{"compound": "an O dangling bond (backed by two Hf) near the interface of amorphous HfO2 on monolayer MoS2", "system": "1.2 Å into the amorphous HfO2 from interface 1", "method": "TASK", "remark": "one site in one model; the same calculation in HSE06 missed its lab check", "CTL (0/-1) referenced to the VBM of single-layer MoS2 [eV]": 0.15}
{"compound": "t-BaTiO3(001) (space group P4mm) between Ir-terminated IrAl(001) electrodes in short circuit", "system": "single-domain TiO2-terminated slab, 17 cation layers thick, CsCl-type IrAl constrained to the slab's in-plane lattice, abrupt contacts", "method": "r²SCAN+rVV10", "remark": "not checked against measurements; the electrode is strained by up to 6.2%; carriers spilled into the film in r2SCAN+rVV10, so barriers and fields reflect a pinned band edge, not the interface", "fraction of the bulk out-of-plane polarization retained at the center of the film [%]": 80}
{"compound": "an interstitial N2 molecule in amorphous In-Zn oxide (In:Zn = 1:2)", "system": "mean over sites beside voids, Fermi level at the conduction band minimum, against N2 gas", "method": "DD-PBE0", "remark": "a learned potential made the glass; not checked against measurements; without dispersion", "charged-state formation energy (q = 0) [eV]": 1.68}
{"compound": "solid Zn4(OCH2tBu)4(Et)4", "system": "2 formula units per primitive cell of the P42/n molecular crystal", "method": "rev-vdW-DF2", "ρ_calc [g/cm3]": 1.430, "lattice constant a [Å]": 12.677, "lattice constant c [Å]": 10.495, "lowest optical phonon frequency at q = 0 [cm⁻¹]": 19}
{"compound": "an N dangling bond (backed by three Si) with added H near the interface of Si3N4 on Si(111)", "system": "5.1 Å into the amorphous Si3N4 from interface 1", "method": "HISS", "remark": "one site in one model; a lower structure may be missing; not checked against measurements", "energy required to remove H as a free atom with E_F at the top of the Si valence band [eV]": 3.68, "binding energy relative to an isolated H atom with the Fermi level at Si midgap (positive = bound) [eV]": 2.97, "E_bind (isolated H atom reference, E_F = E_CBM(Si), > 0 if bound) [eV]": 2.27}
{"compound": "the reaction cyclo[CH(SiI2)CHCHCHCH]* → cyclo[CH(SiI)CHCHCHCH]* + I* on Ni-terminated δ-Ni2Si(100) (axes b < a < c)", "method": "rev-vdW-DF2", "remark": "this method missed its lab check", "transition-state energy relative to the adsorbed reactant [eV]": 0.06}
{"compound": "Zn interstitial in a-CaMgSi2O6", "system": "E_F = E_g/2 above the VBM", "method": "HSE06 on r²SCAN geometries", "remark": "not checked against measurements; a learned potential made the glass", "lowest-energy charge state [e]": 2}
{"compound": "bare Ru(0001)", "system": "reaction Ru(tmm)(CO)3 → C7H5O3Ru* + H* (by C-H scission; Ru(tmm)(CO)3 = tricarbonyl(trimethylenemethane)ruthenium) at a full inhibitor layer of (dimethylamino)trimethylsilane (bound by SiMe3(NMe2) → SiC5H14N* + ½ H2; 1.9 per nm²), 1.57 nm² cell", "method": "optB88-vdW//r²SCAN+rVV10", "remark": "not checked against measurements; the inhibitors move aside, over an unknown barrier", "energy of the adsorbed products relative to the separated reactants [eV]": -1.84}
{"compound": "hexagonal Cr2Ta", "space_group": "No. 194", "system": "after r2SCAN structural relaxation", "method": "LAK", "ballistic conductance per unit area across the (0001) plane [×10¹⁵ S/m²]": 0.659, "ballistic conductance per unit area across the (10-10) plane [×10¹⁵ S/m²]": 0.507, "ballistic conductance per unit area across the (11-20) plane [×10¹⁵ S/m²]": 0.524, "ballistic conductance per unit area across the (10-11) plane [×10¹⁵ S/m²]": 0.543}
{"compound": "cubic titanium mononitride", "space_group": "No. 225", "system": "self-supporting film (orientation (100), thickness 0.64 nm), 3 atomic layers thick, top surface covered by an ordered oxygen overlayer at 5.6 atoms nm⁻², T = 300 K, current ∥ [001]", "method": "PBEsol on rescaled r²SCAN geometries", "remark": "not checked against measurements; partly reconstructed from the ideal cut", "G_ball/W (ΔE_F = -0.2 eV) [G₀/nm]": 5.36, "G_ball/W (ΔE_F = -0.1 eV) [G₀/nm]": 5.86, "G_ball/W (ΔE_F = +0.1 eV) [G₀/nm]": 5.94, "G_ball/W (ΔE_F = +0.2 eV) [G₀/nm]": 6.07}
{"compound": "the gas-phase ion-pair formation e⁻ + Si(allyl)H3 → SiH3⁻ + allyl⁺ + e⁻", "method": "ωB97M-V//ωB97X-D3(BJ)", "remark": "not checked against measurements", "thermodynamic threshold (T = 0 K) [eV]": 9.66}
{"compound": "antipolar orthorhombic (Pbca) Hf0.5Zr0.5O2 with Gd on 3.12% of the cation sites, Ga on 3.12% of the cation sites and compensating vacancies on 1.56% of the O sites", "system": "stress-free, one quasi-random Hf15Zr15GdGaO63 cell", "method": "DFT-r2SCAN", "remark": "not checked against measurements", "shortest lattice parameter of the pseudocubic cell [Å]": 5.036, "intermediate pseudocubic lattice parameter [Å]": 5.095, "longest pseudocubic lattice constant [Å]": 5.247}
{"compound": "clean (110) surface of tungsten", "system": "pentakis(dimethylamido)tantalum adsorbed on a full inhibitor layer of acetic acid (bound by AcOH → C2H3O2* + ½ H2; 7.4 per nm²), less one molecule per cell,, surface cell area 1.48 nm²", "method": "r²SCAN+rVV10", "smallest adsorbate–inhibitor H–H separation [Å]": 2.30, "Δz of the precursor's Ta from the undisturbed layer's top heavy atom, positive above it [Å]": 4.5, "Bader net charge of the adsorbate [e]": 0.01}
{"compound": "silicon-I", "system": "sulfur substitutional, minimum-energy configuration at every charge state", "method": "DFT-HSE06", "Ω_rel at q = 0 [Å³]": -1.4, "slope of the defect formation energy versus biaxial strain in the (001) plane (tensile positive) for charge state 0 [meV/%]": 10, "∂E_form/∂ε for [110] uniaxial loading with free lateral relaxation, tensile strain positive, charge 0 [meV/%]": 5}
{"compound": "H interstitial defect in amorphous InGaZnO4", "system": "model 1 (168 atoms/cell), Fermi level at E_C, reservoir ½H2", "method": "HISS", "remark": "a learned potential made the glass; the activation energy is too high, to judge by measurements; the highest saddle's energy is only estimated", "formation plus migration energy for long-range diffusion, from the lowest-energy site, charge state +1 [eV]": 0.77}
{"compound": "o-Hf0.5Zr0.5O2 (Pca2₁, polar)", "system": "(111)-oriented film, ε = +3% (biaxial), one Hf16Zr16O64 special quasirandom structure, monodomain, x1 along the long cell axis, x3 along P referenced to fluorite", "method": "DFT-PBEsol", "remark": "not checked against measurements", "elastic modulus C11 [GPa]": 243, "elastic modulus C22 [GPa]": 352, "elastic modulus C33 [GPa]": 355, "elastic modulus C23 [GPa]": 101, "elastic modulus C13 [GPa]": 58, "elastic modulus C12 [GPa]": 77}
{"compound": "Si dangling bond (backed by three N) with added H near the interface of SiO2 on Si3N4 (model 2)", "system": "d_int = 5.4 Å (in a-Si3N4, from interface #1)", "method": "DFT-HSE06", "remark": "one site in one model; the defect moves or rebonds away from this site; a lower structure may be missing; not checked against measurements", "energy released on binding a free H atom, with the Fermi level at mid-gap of amorphous Si3N4 [eV]": 2.74, "energy required to remove the H atom to a free atom, with the Fermi level at the CBM of amorphous Si3N4 [eV]": 0.52}
{"compound": "corundum (aluminium oxide)", "system": "nickel dopant on an aluminum site, net charge +1 e", "method": "DFT-PBEsol", "on-site force constant of Ni along the softest direction [eV/Å²]": 32.2, "middle eigenvalue of the on-site force-constant matrix of Ni [eV/Å²]": 34.0, "Ni self-force constant along the stiffest principal axis [eV/Å²]": 34.0}
{"compound": "dried amorphous SiO2, with strained, exposed Si and 1.4 free OH per nm²", "system": "C atom (bonded to 3 H and S) of intact adsorbed MeSH, coverage 0.69 per nm²", "method": "HSE06 ΔSCF on r²SCAN+rVV10 geometries", "remark": "its lab check passed, but had no case like this; one small patch, and a learned potential made the glass; the surface is metastable, as it has a lower form", "C 1s XPS binding energy referred to the vacuum level of the surface before adsorption and calibrated to a single measured peak [eV]": 292.25}
{"compound": "an O vacancy holding two H in amorphous In-Ga-Zn oxide (In:Ga:Zn = 4:1:1)", "system": "mean over sites", "method": "DD-PBE0 + transition-state theory with r²SCAN prefactors", "remark": "a learned potential made the glass; not checked against measurements; in r2SCAN it would probably ionise first at some sites; a larger cell would probably lower r2SCAN's barrier at most sites", "log10 of the lowest-barrier hop rate per second, two H on metals → H2, charge 0, 100 °C": -4.4, "log10 of the lowest-barrier hop rate per second, two H on metals → H2, charge 0, 250 °C": 0.8, "log10 of the lowest-barrier hop rate per second, two H on metals → H2, charge 0, 400 °C": 3.7}
{"compound": "amorphous In-Ga-Zn oxide (In:Ga:Zn = 1:3:2)", "system": "O atom (bonded to 1 In and 2 Ga; 2.44 Å from the defect) at an O vacancy holding one H (charge -1; as H on metal; the missing O was bonded to 1 In and 3 Ga; nearest metals Ga at 1.8 Å, Ga at 2.2 Å, In at 2.2 Å, Ga at 2.4 Å and Ga at 3.0 Å)", "method": "DFT-r2SCAN", "remark": "such values missed their lab check; a learned potential made the glass; metals trap two of the electrons, and in HSE06 such forms are almost never as stable as charge +1; includes a lasting rearrangement of the glass", "¹⁷O C_Q [MHz]": 5.45, "η_Q": 0.69}
{"compound": "HfO2 (Pbcn, SG 60) with cerium at 6.25% of cation sites", "system": "polar-phase (001) in-plane lattice, ε_∥ = +2%, this phase in its lowest-energy epitaxial orientation, single quasirandom Hf30Ce2O64 supercell", "method": "r²SCAN+rVV10", "average QTAIM atomic charge of Ce [e]": 2.44, "average QTAIM atomic charge of Hf [e]": 2.75, "average QTAIM atomic charge of O [e]": -1.36}
{"compound": "gaseous Ti(SH)", "system": "name: (sulfanyl)titanium", "method": "ωB97M-V//ωB97X-D3(BJ)", "remark": "not checked against measurements; not a one-electron transition, so may not be a spectrum's first strong band", "vertical IP [eV]": 6.63}
{"compound": "dissociation of SiCl2OCH(CH2N(CH3)2)(CH3)* into SiClOCH(CH2N(CH3)2)(CH3)* and Cl* on Ni/Si-terminated NiSi(111)", "method": "harmonic transition-state theory on rev-vdW-DF2", "remark": "this method missed its lab check on barriers", "log10 of the forward rate constant in s⁻¹ at 200 °C": 10.9, "log10 of the forward rate constant in s⁻¹ at 300 °C": 11.3, "log10 of the forward rate constant in s⁻¹ at 400 °C": 11.5, "log10 of the site-normalized backward rate constant in s⁻¹ at unit coverages, 300 °C": 6.1}